{"compound": "NbW2CoB3", "space_group": "Cmcm", "method": "r²SCAN", "remark": "the magnetic order is undecided", "magnetic moment [Bohr magnetons per atom]": 0.05}
{"compound": "ZnFeAl2Te6", "space_group": "P1", "method": "r2SCAN+rVV10", "remark": "the magnetic order is undecided", "magnetic moment [Bohr magnetons per atom]": 0.10}
{"compound": "Na2NbSe3", "space_group": "P-1", "method": "r2SCAN+rVV10", "magnetic moment [Bohr magnetons per atom]": 0.17}
{"compound": "La5Rh3Se2", "space_group": "Cmmm", "method": "r²SCAN", "magnetic moment [Bohr magnetons per atom]": 0.00}
{"compound": "CoGaSe3", "space_group": "C2/m", "method": "r2SCAN+rVV10", "magnetic moment [Bohr magnetons per atom]": 0.00}
{"compound": "Ag5PO4", "space_group": "P-1", "method": "r2SCAN+rVV10", "magnetic moment [Bohr magnetons per atom]": 0.00}
{"compound": "B2CaH8", "space_group": "Ccce", "method": "r²SCAN", "magnetic moment [Bohr magnetons per atom]": 0.00}
{"compound": "AgAlF6Fr2", "space_group": "R-3m", "method": "HSEsol", "magnetic moment [Bohr magnetons per atom]": 0.00}
{"compound": "Ag3O3Sb", "space_group": "C2/m", "method": "r2SCAN+rVV10", "magnetic moment [Bohr magnetons per atom]": 0.00}
{"compound": "NdNiSb", "space_group": "F-43m", "method": "r²SCAN", "remark": "4f moments left out", "magnetic moment [Bohr magnetons per atom]": 0.00}
{"compound": "NbPd2Se5Y", "space_group": "Cm", "method": "r2SCAN+rVV10", "magnetic moment [Bohr magnetons per atom]": 0.00}
{"compound": "CaMg4Te5", "space_group": "I-4", "method": "r2SCAN+rVV10", "magnetic moment [Bohr magnetons per atom]": 0.00}
{"compound": "magnesium aluminate", "space_group": "Cmmm", "method": "r²SCAN", "magnetic moment [Bohr magnetons per atom]": 0.00}
{"compound": "Ti4MoNi3", "space_group": "Im-3m", "method": "r²SCAN", "remark": "the magnetic order is undecided", "magnetic moment [Bohr magnetons per atom]": 0.17}
{"compound": "CaRu2O5", "space_group": "P21/c", "method": "r²SCAN", "remark": "the magnetic order is undecided", "magnetic moment [Bohr magnetons per atom]": 0.20}
{"compound": "BaTe4Y2", "space_group": "Cm", "method": "r2SCAN+rVV10", "magnetic moment [Bohr magnetons per atom]": 0.00}
{"compound": "Mg2ZnP2", "space_group": "P21/m", "method": "LAK", "magnetic moment [Bohr magnetons per atom]": 0.00}
{"compound": "Ba2CaPb2Sn4", "space_group": "C2/m", "method": "r2SCAN+rVV10", "magnetic moment [Bohr magnetons per atom]": 0.00}
{"compound": "Pd3Te4", "space_group": "P-3m1", "method": "r2SCAN+rVV10", "magnetic moment [Bohr magnetons per atom]": 0.00}
{"compound": "O6RuSi2", "space_group": "P21/c", "method": "r²SCAN", "magnetic moment [Bohr magnetons per atom]": 0.00}
{"compound": "Nb2PdSn2", "space_group": "Pmna", "method": "r²SCAN", "magnetic moment [Bohr magnetons per atom]": 0.00}
{"compound": "La2CoSb3", "space_group": "P4/nmm", "method": "r2SCAN+rVV10", "magnetic moment [Bohr magnetons per atom]": 0.00}
{"compound": "GeO6Ru2", "space_group": "P-421m", "method": "r²SCAN", "magnetic moment [Bohr magnetons per atom]": 0.00}
{"compound": "GaScSeTe2", "space_group": "C2/m", "method": "r2SCAN+rVV10", "magnetic moment [Bohr magnetons per atom]": 0.00}
{"compound": "As2C2Ca", "space_group": "Pmmm", "method": "r²SCAN", "magnetic moment [Bohr magnetons per atom]": 0.00}
{"compound": "BaN3NbSn", "space_group": "P21/c", "method": "r2SCAN+rVV10", "magnetic moment [Bohr magnetons per atom]": 0.00}
{"compound": "LiFe2Al", "space_group": "I4/mmm", "method": "r²SCAN", "remark": "the magnetic order is undecided", "magnetic moment [Bohr magnetons per atom]": 0.00}
{"compound": "Al2FeNiS5", "space_group": "R3m", "method": "r2SCAN+rVV10", "remark": "the magnetic order is undecided", "magnetic moment [Bohr magnetons per atom]": 0.11}
{"compound": "AsMoNaS", "space_group": "R3m", "method": "r2SCAN+rVV10", "magnetic moment [Bohr magnetons per atom]": 0.00}
{"compound": "GeN4Zr2", "space_group": "Imma", "method": "r²SCAN", "magnetic moment [Bohr magnetons per atom]": 0.00}
{"compound": "O5Sr3V", "space_group": "Pcca", "method": "r2SCAN+U", "remark": "the magnetic order is undecided", "magnetic moment [Bohr magnetons per atom]": 0.00}
{"compound": "Ba6Ni3O11", "space_group": "Immm", "method": "r²SCAN", "remark": "the magnetic order is undecided", "magnetic moment [Bohr magnetons per atom]": 0.13}